DFT results

compound  symmetry  system  theory  remark  result
cubic SrF2  Fm-3m  -  HSE06@PBE  -  calculated direct band gap 8.920 eV
Al4PAs3  Cm  -  GFN1-xTB (tight binding)  -  mean atomic volume 22 Å³/atom
Mg$_4$ZnO$_5$  I4/m, no. 87  -  rigid-ion Morse (force field)  without LO-TO splitting  top zone-centre optical mode 609 1/cm
(010)-oriented Ba$_2$PdO$_3$ surface  Immm, no. 71  4.1 Å thick  GGA-PBE  -  ionisation energy 3.0 eV
(001)-oriented MnP-type chromium monophosphide surface  -  11.8 Å thick  LDA  doubtful  N(E) within ~0.2 eV of E$_F$ 1.006 states/eV per atom
BiSbSeTe2  C2/m  sheet, 2 layers  rev-vdW-DF2  -  EA 4.8 eV
Pb8TeSSe6  #10  -  GGA-PBE  -  mixing energy relative to Pb$_4$SSe$_3$ and Pb$_4$TeSe$_3$ in the R$\bar{3}$m structure 7.567 meV atom⁻¹
Fe$_3$Co$_2$Ni  P4/mmm, no. 123  Pt$_{\mathrm{Ni}}$ center, doped with 25% platinum  GGA-PBEsol  -  N(E) within ~0.4 eV of E$_F$ 0.926 states/eV per atom; spin polarization P close to the Fermi level -60.68 %; cell spin magnetic moment 48.36 μ_B; largest on-site spin moment 2.750 μ_B
InS  -  sheet  r2SCAN+D3(BJ)  -  EA 4.5 eV
Nb2CN  P4/mmm  -  GGA-PBE  -  calculated band-gap energy 0.0 eV
PdIn$_4$  Ccce, no. 68  -  MACE-MPA-0 (machine-learned potential)  -  Debye temperature from elastic wave velocities 102.2 K
La$_5$Sb$_3$  P6$_3$/mcm, no. 193  Y$_{\mathrm{La}}$ center (8-fold site), site fraction 1/20  r²SCAN  -  N(E) within ~0.4 eV of E$_F$ 0.935 states/eV per atom